First-principles data

- BaCaMgAsP in Cmc2₁, missing As atom, at the chemical potential limit most favorable to the defect: r2SCAN+rVV10 with HSE06 band edges (remark: further charges may be stable) charge-state +2 formation energy (EF at the VB maximum) -0.48 eV, charge-state +1 formation energy (EF at the VB maximum) 0.01 eV, charge-state 0 formation energy (EF at the VB maximum) 1.30 eV
- barium copper scandium telluride (BaCuScTe₃) in Cmcm, (130) facet, Cu-terminated, with Ba beneath, from the bulk band edges: r2SCAN+rVV10 VBM depth below vacuum 3.87 eV
- AgHgPS4 in Pc, (10-1) surface, ending in S over 2 S, from the bulk band edges: DFT-r2SCAN EA 4.61 eV
- AlAs, Sn migration by the interstitial mechanism, zinc-blende, charge 0: CCSD(T) embedded in RPA+ (remark: The region's orbitals weren't clearly set apart from the rest in both structures, so the two regions may not be alike) ΔEm for three-dimensional migration 0.76 eV
- Li2ScIO6 in R3, Li vacancy, site 3a at 0 0 0.49: r2SCAN with HSE06 band edges (remark: further charges may be stable) E_ZPL (electron capture, initial charge 0) 3.46 eV, lattice relaxation energy for electron capture by the 0 charge state 1.23 eV, mean energy of the phonons coupled to electron capture by a center of charge 0 62 meV, lower-bound Huang-Rhys factor for capture of an electron by the defect with charge 0 19.7, classical ΔEb for nonradiative electron capture at charge 0 1.02 eV, free-to-bound emission peak (radiative electron capture, initial q = 0) 2.24 eV
- sodium chromium fluoride (NaCrF₆) in Pnma, (101) facet, F-terminated, with 2 F and Na₂Cr beneath, from the bulk band edges: r2SCAN+U VBM depth below vacuum 8.54 eV
- ordered Sn₀.₅Ge₀.₅O₂ in Cmmm, Al replacing Sn: DFT-HSE06 (remark: further charges may be stable) E(−/0) - E_VBM 0.79 eV, E_CBM - E(−/0) 2.18 eV
- Cu₄CdZnSn₂S₈ in P4̄2m, (110) facet, CdZnSn₂S₄-terminated, with Cu₄S₄ beneath: DFT-r2SCAN vacuum work function 5.30 eV
- monoclinic zirconia in P2₁/c, Cl replacing O complexed with N replacing O: DFT-r2SCAN (remark: the host may rearrange around Cl_O–N_O(+2)) pair binding energy for (Cl_O–N_O)²⁺ from Cl_O⁺ + N_O⁺ (positive = bound) 0.52 eV
- Y₂O₂(O₂) in C2/m, Cl replacing O, site multiplicity 4, Wyckoff letter i, coordinates 0.41, 0, 0.56: DFT-HSE06 E(0/+) - E_VBM 2.19 eV, E_CBM - E(0/+) 3.55 eV, E(−/0) - E_VBM 2.60 eV, E_CBM - E(−/0) 3.15 eV
- Sr3CoRuO6 in C2/c, (100) surface, ending in O over SrCo and, on the other side, ending in O over Sr: r2SCAN+U averaged surface energy E_surf 1.08 J/m2, mean tensile surface stress τ (in-plane average) 1.2 N/m
- sodium bis(oxalato)borate in Cmcm, (001) facet, O-terminated, with O and C beneath: DFT-r2SCAN perpendicular relaxation of the outermost oxygen atoms away from the slab's central plane -0.07 Å
- β-Si3N4 in P63/m, Al on Si's site next to a vacancy of N: PBE0 pair binding energy for (Al_Si–V_N)²⁺ from Al_Si⁻ + V_N³⁺ (positive = bound) 2.25 eV, pair binding energy for (Al_Si–V_N)⁰ from Al_Si⁻ + V_N⁺ (positive = bound) 1.46 eV, pair binding energy for (Al_Si–V_N)⁻ from Al_Si⁻ + V_N⁰ (positive = bound) 0.73 eV, pair binding energy for (Al_Si–V_N)²⁻ from Al_Si⁻ + V_N⁻ (positive = bound) -0.19 eV
- Sr2SiO4 in Fddd, (011) surface, ending in Sr over O, from the bulk band edges: DFT-r2SCAN VBM depth below vacuum 5.68 eV
- Ag₂GaBSe₄ in I4̄, missing Ag atom, Wyckoff position 2c at (0, 0.5, 0.25): r2SCAN with HSE06 band edges E(−/0) - E_VBM 0.06 eV, E_CBM - E(−/0) 1.87 eV
- inverse perovskite Ti₃InC, (110) facet, TiInC-terminated, with 2 Ti beneath and, on the other side, terminated by 2 Ti, with TiInC beneath: DFT-r2SCAN averaged surface energy E_surf 2.57 J/m2, mean tensile surface stress τ (in-plane average) 1.9 N/m
- cubic yttrium oxide in Ia3̄, F replacing O, at the chemical potential limit most favorable to the defect: r2SCAN with HSE06 band edges (remark: further charges may be stable) charge-state +1 formation energy (EF at the VB maximum) -4.29 eV, charge-state -1 formation energy (EF at the VB maximum) 6.32 eV
- scandium cobalt carbide (Sc₃CoC₄) in Immm, (001) facet, Sc-terminated, with 2 C beneath: DFT-r2SCAN direction-averaged surface stress (tensile positive) 2.0 N/m
- 4H-aluminum nitride in P6₃mc, N interstitial: r2SCAN with HSE06 band edges (remark: further charges may be stable) E_ZPL (hole capture, initial charge -1) 2.78 eV, Franck–Condon relaxation energy on hole trapping by the -1 charge state 1.12 eV, mean energy of the phonons coupled to hole capture by a centre of charge -1 72 meV, lower bound on the Huang–Rhys factor S for hole capture in charge state -1 15.4, crossing-point barrier for nonradiative multiphonon hole capture by the center in charge state -1 0.62 eV, luminescence peak if a centre of charge -1 captures a hole radiatively 1.66 eV
- LiScSi₂O₆ in C2/c, (110) facet, O-terminated, with Sc beneath, from the bulk band edges: DFT-r2SCAN EA 2.28 eV
- 3C-silicon carbide, missing Si atom: DFT-r2SCAN (remark: v_Si can rearrange into a lower defect) E(−/0) - E_VBM 0.99 eV
- beta-lithium phosphate, O interstitial: r2SCAN with HSE06 band edges E(0/+) - E_VBM 1.35 eV, E_CBM - E(0/+) 6.66 eV, E(−/0) - E_VBM 4.08 eV, E_CBM - E(−/0) 3.93 eV, E(2−/−) - E_VBM 4.55 eV, E_CBM - E(2−/−) 3.46 eV
- C₅H₆O₆U in P2₁/c, (101̄) facet, terminated by a half-occupied layer of O, with H (out of HCO₂), O (out of UH₂C₃O₂), a half-occupied layer of H, UH₂C₃O (out of UH₂C₃O₂), CO, CO₂ (out of HCO₂), H, a half-occupied layer of O and H beneath: r2SCAN+rVV10 surface energy σ 0.39 J/m2
- Cu2ZnGeSe2S2 in Pmn21, Cr on Zn's site, in the growth that favours it most: r2SCAN with HSE06 band edges (remark: further charges may be stable) defect formation enthalpy with the Fermi energy at midgap 1.17 eV